Computed values

* reaction BH<sub>3</sub>* + Cl* → BH<sub>2</sub>* + HCl* on Mo(321) precovered with 7.2 Cl per nm², supercell area of 1.11 nm²: RPBE//rev-vdW-DF2 (remark: the layer rearranges into a higher form than its reference, and a lower one may exist; it binds differently on the clean surface) transition-state destabilisation relative to the clean surface, both energies referenced to the gas (positive = less stable) 1.05 eV
* bond cleavage in HCOOH* to yield HCOO* and H* on Ir(111) with an acetylacetonate adlayer of 3.1 ligands nm⁻², 1.61 nm² cell, acac: acetylacetonate: rev-vdW-DF2 (remark: this method missed its lab check on clean surfaces' barriers; the layer has a lower arrangement that the search missed; counts from the reactant's rearranged layer; the top may be too high, as its layer is in a higher form than the reactant's; the search may have missed a lower arrangement of the layer; it binds differently on the clean surface; the clean surface's cell may differ in width) transition-state destabilisation relative to the clean surface, both energies referenced to the gas (positive = less stable) 0.50 eV
* reaction SiH3SiH2* → SiH3* + SiH2* on Ni-terminated δ-Ni2Si(100) (axes b < a < c) precovered with 13.4 Si per nm², supercell area of 1.05 nm²: RPBE//rev-vdW-DF2 (remark: the surface itself rearranges; the clean surface was searched harder than the layer; the clean surface's value is doubtful) transition-state destabilisation relative to the clean surface, both energies referenced to the gas (positive = less stable) 2.52 eV
* the reaction H2* → 2 H* on Si-terminated CoSi2(111) precovered with 10.8 H per nm², 1.12 nm² cell: r²SCAN+rVV10//rev-vdW-DF2 (remark: the same calculation in rev-vdW-DF2 missed its lab check on clean surfaces' barriers; the clean surface's value is doubtful; it binds differently on the clean surface) transition-state destabilisation relative to the clean surface, both energies referenced to the gas (positive = less stable) 0.39 eV
* CH<sub>3</sub>CH<sub>2</sub>I* → C<sub>2</sub>H<sub>5</sub>* + I* on Ru(0001) with 1.3 hfac ligands per nm² preadsorbed, 1.59 nm² cell, hfac: hexafluoroacetylacetonate: RPBE//rev-vdW-DF2 (remark: the clean surface's cell may differ in width; further bonds break past the saddle) transition-state destabilisation relative to the clean surface, both energies referenced to the gas (positive = less stable) -0.05 eV
* the reaction Co(iPr-amd)2* → Co(iPr-amd)* + iPr-amd* on Co/Si-terminated CoSi(100) precovered with 10.2 H per nm², 1.56 nm² cell, iPr-amd: N,N'-diisopropylacetamidinate: optB88-vdW//rev-vdW-DF2 (remark: the same calculation in rev-vdW-DF2 missed its lab check on clean surfaces' barriers; the clean surface was searched harder than the layer; only an estimate, as no saddle converged; the clean surface's value is doubtful; it binds differently on the clean surface) transition-state destabilisation relative to the clean surface, both energies referenced to the gas (positive = less stable) 2.04 eV
* reaction Rh(acac)(cod)* → Rh(acac)* + cod* on Rh(111) precovered with 4.5 C2H5 per nm², 1.57 nm² cell, acac: acetylacetonate, cod: 1,5-cyclooctadiene: RPBE//rev-vdW-DF2 (remark: the clean surface's value is doubtful; it binds differently on the clean surface) transition-state destabilisation relative to the clean surface, both energies referenced to the gas (positive = less stable) 2.20 eV
* reaction AlI3* → AlI2* + I* on Al-terminated θ-CuAl2(001) precovered with 2.2 Me-amd per nm², 1.83 nm² cell, Me-amd: N,N'-dimethylacetamidinate: RPBE//rev-vdW-DF2 (remark: the layer has a lower arrangement that the search missed; the layer rearranges into a higher form than its reference, and a lower one may exist; the clean surface's value is doubtful; the clean surface's cell may differ in width) transition-state destabilisation relative to the clean surface, both energies referenced to the gas (positive = less stable) 1.02 eV
* SiH<sub>2</sub>I<sub>2</sub>(a) → SiHI<sub>2</sub>(a) + H(a) on Si-terminated Mo<sub>3</sub>Si(110) predosed to a coverage of 7.4 Br atoms/nm², supercell area of 1.35 nm²: rev-vdW-DF2 (remark: this method missed its lab check on clean surfaces' barriers; the layer rearranges into a higher form than its reference, and a lower one may exist; only an estimate, as no saddle converged; it binds differently on the clean surface) transition-state destabilisation relative to the clean surface, both energies referenced to the gas (positive = less stable) 2.23 eV
* reaction Ni(EtCp)2* → Ni(EtCp)* + (EtCp)* on Al/Ni-terminated NiAl(110) precovered with 7.3 CH3 per nm², supercell area of 1.64 nm²: r²SCAN+rVV10//rev-vdW-DF2 (remark: the same calculation in rev-vdW-DF2 missed its lab check on clean surfaces' barriers; the barrier may be too high, as the path starts above the reactants' lowest state; a lower path, on which other bonds change too, may exist; the clean surface's value is doubtful) transition-state destabilisation relative to the clean surface, both energies referenced to the gas (positive = less stable) 1.97 eV
* the reaction Ti(C6H6)2* → Ti(C6H6)* + C6H6* on Si-terminated C54-TiSi2(111) precovered with 5.5 I per nm², 1.82 nm² cell: optB88-vdW//rev-vdW-DF2 (remark: the same calculation in rev-vdW-DF2 missed its lab check on clean surfaces' barriers; DFT didn't follow the whole path; it binds differently on the clean surface; the clean surface's value is doubtful) transition-state destabilisation relative to the clean surface, both energies referenced to the gas (positive = less stable) -0.69 eV